DFT results

GGA-PBEsol predicts that an isolated sheet of germanium monophosphide (space group R3m, #160) (4L) (remark: doubtful) has an electron affinity of 4.78 eV.

r²SCAN gives an isolated sheet of MnCr<sub>2</sub>O<sub>8</sub> (space group P-3, #147) (2L) an electron affinity of 7.16 eV.

HLE17 gives an isolated sheet of CoAlCl<sub>6</sub> (space group C2, #5) (2L) an electron affinity of 7.38 eV.

PBEsol+D3(BJ) gives the ordered AlP<sub>0.5</sub>As<sub>0.5</sub>(100) surface (space group Pmn2<sub>1</sub>, #31) (3.9 Å thick) an electron affinity of 3.61 eV.

LAK gives the Na<sub>2</sub>AgCl<sub>3</sub>(110) surface (space group I4/mmm, #139) (11.1 Å thick) an electron affinity of 2.62 eV.

r2SCAN+rVV10 predicts that neutral antisite tellurium on the selenium sublattice (next to 3 Mo) in a sheet of WMo<sub>2</sub>Se<sub>3</sub>Te<sub>3</sub> (27-atom supercell) (remark: doubtful) has an electron affinity of 3.63 eV.

r²SCAN gives the (11-20) surface of Mg2Cd2Se3Te (space group R3m) (8.7 Å film) an electron affinity of 3.68 eV.

r2SCAN+rVV10 predicts that the SrMg<sub>2</sub>P<sub>2</sub>O<sub>8</sub>(10-11) surface (space group P-3, #147) (3.9 Å thick) has an electron affinity of 2.14 eV.

GGA-PBEsol predicts that the CsInBiH(11-20) surface (space group P3m1, #156) (7.1 Å thick) has an electron affinity of 2.73 eV.

r2SCAN+rVV10 predicts that the Ta<sub>2</sub>TiO<sub>6</sub>(001) surface (space group P4<sub>2</sub>/mnm, #136) (4.4 Å thick) has an electron affinity of 3.27 eV.

DFT-LDA predicts that the Ba<sub>2</sub>SbSnP(010) surface (space group P2<sub>1</sub>/m, #11) (9.2 Å thick) has an electron affinity of 2.89 eV.

vdW-DF-cx gives a sheet of SnPO3F (space group P21/c) (2 layers) an electron affinity of 3.21 eV.

r2SCAN+rVV10 predicts that the (100) surface of VBiO3 (space group Pnma) (5.6 Å film) has an electron affinity of 3.63 eV.

HSE predicts that the α-silver vanadium trioxide(001) surface (7.9 Å thick) has an electron affinity of 4.45 eV.

DFT-LDA gives the Ba<sub>2</sub>HgAsBi(110) surface (space group Cmc2<sub>1</sub>, #36) (9.2 Å thick) an electron affinity of 2.31 eV.

r²SCAN gives the neutral yttrium vacancy in a sheet of YFBr<sub>2</sub> (36-atom supercell) an electron affinity of 6.90 eV.

r2SCAN+SOC gives the NaLi<sub>2</sub>LaP<sub>2</sub>(11-20) surface (space group P-3m1, #164) (10.7 Å thick) an electron affinity of 2.58 eV.

r2SCAN+D3(BJ)-ATM predicts that the In<sub>5</sub>GaAs<sub>2</sub>Sb<sub>4</sub>(100) surface (space group C2, #5) (6.7 Å thick) has an electron affinity of 4.43 eV.

TASK gives the (111) surface of ceria (CeO2) (space group Fm-3m) (15.6 Å film) an electron affinity of 3.92 eV. In experiments on CeO2 (Fm-3m), the electron affinity is 4 eV (from conduction band minimum versus vacuum).

DFT-LDA predicts that the Pb<sub>4</sub>SnSe<sub>4</sub>Te(010) surface (space group Cm, #8) (4.3 Å thick) has an electron affinity of 3.48 eV.

DFT-LDA predicts that the NaGeP(11-20) surface (space group P6<sub>3</sub>mc, #186) (10.9 Å thick) has an electron affinity of 3.36 eV.

HSE predicts that the Mg<sub>3</sub>WO<sub>6</sub>(010) surface (space group P2<sub>1</sub>/c, #14) (10.6 Å thick) has an electron affinity of 2.43 eV.

HSE gives the NaLuSe<sub>2</sub>(11-20) surface (space group R-3m, #166) (6.0 Å thick) an electron affinity of 2.70 eV.

r2SCAN+SOC predicts that the Ag<sub>2</sub>ZnF<sub>5</sub>(110) surface (space group Cmcm, #63) (8.0 Å thick) has an electron affinity of 6.82 eV.

HISS predicts that the Cr<sub>2</sub>Ag<sub>2</sub>SbS<sub>6</sub>(010) surface (space group C2/m, #12) (16.1 Å thick) has an electron affinity of 4.38 eV.

GGA-PBEsol predicts that the In<sub>2</sub>B<sub>2</sub>As<sub>3</sub>Sb(010) surface (space group Cm, #8) (3.7 Å thick) has an electron affinity of 4.06 eV.

GGA-PBEsol predicts that the neutral molybdenum vacancy in a sheet of MnTeMoO<sub>6</sub> (36-atom supercell) (remark: doubtful) has an electron affinity of 4.98 eV.

BEEF-vdW predicts that the ordered ZnSn<sub>0.5</sub>Ge<sub>0.5</sub>As<sub>2</sub>(100) surface (space group I-4, #82) (11.5 Å thick) has an electron affinity of 4.71 eV.

HSE gives the MgNb<sub>2</sub>S<sub>4</sub>(001) surface (space group Pnnm, #58) (8.4 Å thick) an electron affinity of 4.04 eV.

DFT-LDA gives a sheet of Ga2TeS (space group P-3m1) (2 layers) an electron affinity of 4.92 eV.

MS1 gives the YBiO<sub>3</sub>(0001) surface (space group R-3, #148) (19.7 Å thick) an electron affinity of 3.30 eV.

DFT-LDA predicts that an isolated sheet of ordered Sb<sub>2</sub>Se<sub>1.5</sub>Te<sub>1.5</sub> (remark: doubtful) has an electron affinity of 4.85 eV.